Task: estimate the SCAN result for HfAuZn<sub>2</sub> (F-43m, #216).
Answer: atomic volume 16.2 A^3/atom

Task: estimate the DFT-LDA result for In3GaTeSeS2 (Pm) (remark: doubtful: it relaxed to a cell whose proportions differ from the given one's by over 8%).
Answer: atomic volume 24.1 A^3/atom

Task: estimate the DFT (PBEsol) result for AlBN<sub>2</sub> (R3m, #160) ([0001] axis strained uniaxially by -0.75%).
Answer: min. optical phonon freq. at Γ (imag. as negative) 152.3 cm⁻¹, isotropic average of the lattice thermal conductivity tensor at 300 K 43.44 W/m·K, lattice thermal conductivity κ<sub>⊥</sub> (normal to c) at 300 K 47.34 W/m·K and average lattice thermal conductivity of the isotopically pure crystal at 300 K 44.15 W/m·K

Q: What does rev-vdW-DF2 give for Sc<sub>2</sub>AlInO<sub>6</sub> (P2<sub>1</sub>/c, #14)?
A: The computed band-gap energy is 4.34 eV.

Task: estimate the DFT (PBEsol) result for Hf3Bi2 (R-3m).
Answer: formation energy per atom -0.16 eV/atom

Task: estimate the r²SCAN+rVV10+SOC result for MgSbO2F (P21/m) (+1% uniaxial strain along [001]).
Answer: ΔE vs. the undeformed cell 0.361 meV atom⁻¹ and uniaxial tensile stress (negative in compression) 0.892 GPa

Q: What does PET-MAD-S 1.6 (machine-learned potential) give for MgAl<sub>2</sub>O<sub>4</sub> spinel (Fd-3m, #227) ([110] axis strained uniaxially by +0.8%)?
A: The isotropic average of the lattice thermal conductivity tensor at 300 K is 32.16 W/m·K and the average lattice thermal conductivity of the isotopically pure crystal at 300 K is 32.57 W/m·K.
Measurements on unstrained MgAl2O4 (Fd-3m) find a thermal conductivity of 15 W/(m K) (ceramic).

Task: estimate the LDA+SOC result for V<sub>5</sub>Cr (P4/mmm, #123).
Answer: mean density of states in a window of roughly ±0.2 eV centred on E<sub>F</sub> 1.530 states/eV per atom

Task: estimate the MACE-MPA-0 (machine-learned potential) result for Bi<sub>2</sub>Te<sub>2</sub>O<sub>7</sub> (C2/m, #12).
Answer: atomic volume 17.5 A^3/atom

Q: What does DFT (PBEsol) give for TaO (R-3m, #166) (at p = 4 GPa)?
A: The mean density of states in a window of roughly ±0.2 eV centred on E<sub>F</sub> is 0.419 states/eV per atom and the average Fermi velocity is 7.931 10⁵ m/s.

Task: estimate the DD-r²SCANH result for Ga<sub>2</sub>Sc<sub>2</sub>AlN<sub>5</sub> (R3m, #160) (at p = 9 GPa).
Answer: computed band-gap energy 1.97 eV

Q: What does r2SCAN meta-GGA give for Ba2SrGa2AsP3 (Cm) (remark: doubtful: the gap is so narrow that the bands may be inverted)?
A: The m<sub>e</sub>* is 0.31 m0.

Q: What does HSE06 hybrid DFT give for hexagonal Be<sub>3</sub>N<sub>2</sub> ((0001) biaxial strain, ε = +1.2%)?
A: The cell length a is 2.862 angstrom, the length of lattice vector c is 9.658 angstrom, the density ρ is 2.668 g/cm^3, the ⟨d<sub>NN</sub>⟩ is 1.688 angstrom, the min. Be–1NN distance is 1.653 angstrom and the maximum first-shell bond length around beryllium is 1.817 angstrom.
Experiment gives unstrained Be3N2 (hexagonal high-temperature form, P63/mmc) a = 2.841, c = 9.693 Å. Experiment gives unstrained Be3N2 (β, hexagonal, P63/mmc) a density of 2.71 g/cm³ (theoretical density).

Task: estimate the r2SCAN meta-GGA result for PtFe2Pd (P4/mmm) (remark: doubtful: the cell and its end members may not have kept one structure).
Answer: ΔH<sub>mix</sub> relative to PtPd<sub>3</sub> (Pm-3m) and PtFe<sub>3</sub> (Pm-3m) -129.6 meV atom⁻¹

Task: estimate the r2SCAN meta-GGA result for brownmillerite-type Sr<sub>2</sub>In<sub>2</sub>O<sub>5</sub> ((100) biaxial strain, ε = -2.4%).
Answer: ΔE vs. the undeformed cell 9.498 meV atom⁻¹ and mean biaxial stress (tension positive) -4.117 GPa

Task: estimate the WC result for Ga<sub>3</sub>AlP<sub>2</sub>Sb<sub>2</sub> (P3m1, #156) (in the Ga<sub>3</sub>AlP<sub>2</sub>As<sub>2</sub> lattice).
Answer: mean density of states in a window of roughly ±0.2 eV centred on E<sub>F</sub> 0.054 states/eV per atom

Q: What does HSE06 hybrid DFT give for CdAg5 (F-43m)?
A: The atomic volume is 19.6 A^3/atom.

Task: estimate the sX-LDA result for RuAlCl6 (R-3m) (+2% uniaxial strain along [0001], other dimensions held) (remark: not the ground state).
Answer: highest spin magnetic moment among all atomic sites 0.988 Bohr magnetons

Q: What does CHGNet 0.3.0 (machine-learned potential) give for AlBAs<sub>2</sub> (R3m, #160) ([1-100] axis strained by -3%, remaining dimensions unchanged) (remark: without LO-TO splitting)?
A: The ω<sub>max</sub>(Γ) is 490 cm⁻¹.

Task: estimate the PET-OMAD-S (machine-learned potential) result for Ti<sub>3</sub>Cu<sub>2</sub> (I4/mmm, #139).
Answer: elastic stiffness constant C<sub>44</sub> 83.52 GPa, Poisson's ratio (Hill) 0.319, speed of sound (longitudinal, polycrystalline) 5.504 km/s, speed of sound (shear waves, polycrystal) 2.840 km/s and Θ<sub>D</sub> (elastic) 389.3 K
Experiment gives Cu0.4Ti0.6 (alloy, amorphous) a Debye temperature of 306 K (calorimetric, melt-spun ribbon, from low-temperature T^3 term, pulse calorimetry).

Q: What does MACE-MPA-0 (machine-learned potential) give for HfAg<sub>5</sub> (P4/mmm, #123) ((001) biaxial strain, ε = -1%) (remark: without LO-TO splitting)?
A: The ω<sub>max</sub>(Γ) is 146 cm⁻¹.

Q: What does r²SCAN-L give for MnFe<sub>2</sub>Ni (I4/mmm, #139) (remark: doubtful: it includes the strain energy of another functional's geometry)?
A: The formation energy per atom is 0.12 eV/atom.

Task: estimate the DFT (PBEsol) result for Sc<sub>2</sub>SbTe (R-3m, #166).
Answer: mean density of states in a window of roughly ±0.2 eV centred on E<sub>F</sub> 0.508 states/eV per atom, average Fermi velocity 5.010 10⁵ m/s, Hill shear modulus 38.62 GPa, Hill-averaged Young's modulus 97.82 GPa, elastic stiffness constant C<sub>11</sub> 119.2 GPa and elastic stiffness constant C<sub>12</sub> 37.83 GPa

Q: What does DFT (PBEsol) give for Ag<sub>2</sub>Al<sub>2</sub>S<sub>3</sub>Te (C2, #5)?
A: The formation energy per atom is -0.62 eV/atom.